First-principles data

Task: estimate the PBEsol result for Sb3AsS3 (space group P2_1/m).
Answer: energy of formation -0.17 eV/atom

Q: What does PET-OMat-S (machine-learned potential) give for the Fe-Pd-Pt-Ni compound Fe2Pd3Pt2Ni (space group Amm2)?
A: The shear modulus (Hill average) is 63.50 GPa, the Young's modulus (Hill average) is 157.3 GPa, the Poisson's ratio (Hill average) is 0.239, the longitudinal speed of sound in a polycrystal is 3.775 km/s, the transverse speed of sound in a polycrystal is 2.211 km/s and the elastic Debye temperature is 302.4 K.

Q: What does PBEsol give for barium strontium calcium sulfide (Ba2SrCaS4) (space group P2/m) (remark: without LO-TO splitting)?
A: The top optical phonon is 247 cm-1.

Task: estimate the r2SCAN+SOC result for zirconium niobium nitride (Zr4NbN4) (space group I4/m).
Answer: energy of formation -1.69 eV/atom